Computed values

Compound; System; Functional; Remark; Result
[TiF(OH)4]2− in water; trigonal-bipyramidal coordination, one unpaired electron; B3LYP-D4/C-PCM with no outer waters; -; "internuclear distance of the Ti–F bond 2.034 Å; d_min(Ti–OH) 1.959 Å; maximum Ti–O bond length to a hydroxide ligand 2.040 Å"
diffusion of the F interstitial or interstitialcy along the (11-22) twin boundary in WC-type TaN; -; r2SCAN meta-GGA; not checked against measurements; "activation energy for migration along [1-100] 3.57 eV; activation energy for migration along [11-2-3] 0.36 eV; lowest activation energy for migration along the boundary minus that in the bulk -3.49 eV; migration barrier in the easiest direction minus the bulk's, plus the segregation energy -8.13 eV"